Formula, Space group, System, Method, "Share of the lattice thermal conductivity that is tunnelling between modes at 300 K by the Boltzmann equation in r2SCAN, with one element's mass changed [%]", "Share of the heat-carrying phonons' scattering that is by four-phonon collisions at 300 K by the Boltzmann equation in r2SCAN, with one element's mass changed [%]", "Free path beyond which half of the heat is carried at 300 K by the Boltzmann equation in r2SCAN, with one element's mass changed [nm]", "Lattice thermal conductivity along a at 300 K by the Boltzmann equation in r2SCAN, with one element's mass changed [W/(m K)]", "Lattice thermal conductivity along b at 300 K by the Boltzmann equation in r2SCAN, with one element's mass changed [W/(m K)]", "Lattice thermal conductivity along c at 300 K by the Boltzmann equation in r2SCAN, with one element's mass changed [W/(m K)]"
rhombohedral MgHgTe2, No. 160, "temperature: 300, mass of: Mg, mass: 200.6", "Boltzmann equation in r²SCAN, with Mg's mass set to 200.6", 3.72, 42.1, 43.5, 1.77, 1.77, 1.62
rhombohedral CaPbTe2, No. 166, "temperature: 300, mass of: Ca, mass: 207.2", "Boltzmann equation in r²SCAN, with Ca's mass set to 207.2", 6.36, 15.0, 14.2, 1.73, 1.73, 1.85
rhombohedral Cd4TeSe3, No. 160, "temperature: 300, mass of: Cd, mass: 65.4", "Boltzmann equation in r²SCAN+rVV10, with Cd's mass set to 65.4", 4.00, 31.0, 62.0, 4.24, 4.24, 3.52
LN-type ZnSnO3, -, "temperature: 300, mass of: Zn, mass: 24.3", "Boltzmann equation in r²SCAN, with Zn's mass set to 24.3", 4.00, 11.0, 55.8, 9.22, 9.22, 10.41